{"compound": "Ga4Al3P2As5", "space_group": "Imm2", "method": "PET-MAD-S 1.6 (machine-learned potential)", "ΔHf [eV per atom]": -0.53}
{"compound": "K2CaH4", "space_group": "I4/mmm", "method": "DFT (PBEsol)", "volume [Å3/atom]": 19.1}
{"compound": "Ta3Nb2C5", "space_group": "Immm", "system": "+2.25% biaxial strain in the (010) plane", "method": "PET-OMat-S (machine-learned potential)", "E_strained − E_unstrained [meV per atom]": 23.07, "mean biaxial stress (tension positive) [GPa]": 13.81}
{"compound": "MoCo2Ti", "space_group": "I4/mmm", "system": "10 GPa", "method": "r²SCAN-L", "DOS within ~0.2 eV of EF [states/eV per atom]": 1.090, "Fermi velocity averaged over the Fermi surface [10⁵ m/s]": 3.384}
{"compound": "Ag2Cu4Pt", "space_group": "Imm2", "method": "SOGGA", "DOS within ~0.2 eV of EF [states/eV per atom]": 0.331}
{"compound": "Sr3Ru2Se7", "space_group": "I4/mmm", "method": "TPSS", "remark": "doubtful: it includes the strain energy of another functional's geometry", "ΔHf [eV per atom]": -0.94}
{"compound": "Y2Zr2S7", "space_group": "Fd-3m", "method": "DFT (PBEsol)", "ν_VRH": 0.353, "speed of sound (longitudinal, polycrystalline) [km/s]": 5.545, "vt (polycrystal) [km/s]": 2.641, "Debye characteristic temperature from elastic data [K]": 312.0}
{"compound": "SrSnS2", "space_group": "R-3m", "method": "DFT (PBEsol)", "remark": "doubtful", "static k value": 42.2}
{"compound": "AgAlTe2 (silver aluminum telluride)", "space_group": "Amm2", "method": "DFT (PBEsol)", "remark": "without LO-TO splitting", "maximum zone-center phonon frequency (no LO-TO splitting) [cm^-1]": 338}
{"compound": "Rb2O", "space_group": "Pnma", "method": "hybrid DFT (HSE06)", "calculated lowest direct band-gap energy E_dir [eV]": 3.284}
{"compound": "A15 tungsten", "system": "-1.5% axial strain in the [110] direction", "method": "hybrid DFT (HSE06)", "remark": "doubtful", "DOS within ~0.2 eV of EF [states/eV per atom]": 0.166}
{"compound": "Fe2PdMn6", "space_group": "C2/m", "method": "DFT (r2SCAN)", "remark": "not the ground state; doubtful", "magnetization M [Bohr magnetons per atom]": 0.27}
{"compound": "Ti3TaAl2C2", "space_group": "P-3m1", "method": "DFT (r2SCAN)", "calculated density [g/cm3]": 5.976, "average nearest-neighbor distance ⟨dNN⟩ [Å]": 2.311, "unit-cell edge length a [Å]": 3.063, "unit-cell parameter c [Å]": 27.54, "mean bond length between the Ti site and its 3 nearest neighbours [Å]": 2.109}
{"compound": "Al3CoNi", "space_group": "P3m1", "method": "PET-OMat-S (machine-learned potential)", "lowest optical-branch frequency at the BZ center (negative for an imaginary mode) [cm^-1]": 197.6}
{"compound": "NbMoSe4", "space_group": "P-3m1", "method": "rev-vdW-DF2", "DOS within ~0.4 eV of EF [states/eV per atom]": 0.411}
{"compound": "LaRuRhPt3", "space_group": "Imma", "method": "DFT (PBEsol)", "DOS within ~0.4 eV of EF [states/eV per atom]": 0.930, "Voigt–Reuss–Hill shear modulus [GPa]": 86.44, "aggregate Young's modulus Y (VRH) [GPa]": 227.3, "ν_VRH": 0.315, "speed of sound (longitudinal, polycrystalline) [km/s]": 4.697, "vt (polycrystal) [km/s]": 2.442}
{"compound": "C4H6N2O4", "space_group": "P-1", "system": "1 GPa", "method": "rVV10", "remark": "doubtful", "me* [m_0]": 5.55}
{"compound": "ScMnNS", "space_group": "P4/mmm", "method": "PET-OMat-S (machine-learned potential)", "remark": "without LO-TO splitting", "maximum zone-center phonon frequency (no LO-TO splitting) [cm^-1]": 385}
{"compound": "InPtAu6", "space_group": "I4/mmm", "method": "DFT (PBEsol)", "ΔHf [eV per atom]": -0.10}
{"compound": "Sr2Ti2SnO8", "space_group": "C2/m", "method": "r²SCAN+rVV10", "calculated energy gap [eV]": 3.34}
{"compound": "FeCo3Ag", "space_group": "Cmcm", "system": "constrained to the FePd3Ag lattice", "method": "HISS", "calculated energy gap [eV]": 0.00}
{"compound": "ScAgAlSn", "space_group": "Pmmm", "method": "HSE12s", "volume [Å3/atom]": 19.6}
{"compound": "LiVBr4", "space_group": "P2/m", "system": "↑↑ spin arrangement", "method": "rVV10", "magnetization M [Bohr magnetons per atom]": 0.33}
{"compound": "PdAu6In2", "space_group": "C2/m", "method": "OFR2", "DOS within ~0.2 eV of EF [states/eV per atom]": 0.282}